First-principles data

Ti6In2N in Fm-3m
functional: PET-OMat-S (machine-learned potential)
volume per atom: 16.3 Å³ per atom

YNbSi in I4/mmm, (100) surface, 7.9 Å film
functional: vdW-DF-C09
D(E) averaged from about 0.2 eV below to about 0.2 eV above EF: 1.135 states/eV per atom

tetragonal strontium palladium manganese germanide (SrPdMnGe2) in I-4m2, #119, (100) slab, 6.4 Å thin film
functional: HISS
D(E) averaged from about 0.2 eV below to about 0.2 eV above EF: 0.288 states/eV per atom
spin polarization near the Fermi level: 32.62 %
maximum site-projected spin moment: 4.204 μB

TiPtS4 in P-3m1, Ga substituting for Pt, 1 in 6
functional: rVV10
D(E) averaged from about 0.4 eV below to about 0.4 eV above EF: 0.306 states/eV per atom

InAl2P2As, (100) film, about 8 Å thick (on the ordered crystal's own axes)
functional: TM
calculated direct band gap: 1.742 eV

ordered NiSe0.5S1.5, neutral point defect V_Se in a sheet, 36-atom host supercell, chemical potentials taken from the elemental phases
functional: HSE06
formation energy E_f: 0.57 eV

orthorhombic intermetallic SrCa2Ir in Cmcm, #63, (001) slab, 18.4 Å thin film
functional: LDA
remark: doubtful: it includes the strain energy of another functional's geometry
surface energy σ: 0.58 J/m^2

monoclinic intermetallic Mn3Fe4 in C2/m, #12, (110) slab, 7.6 Å thin film
functional: HSE06
maximum site-projected spin moment: 3.643 μB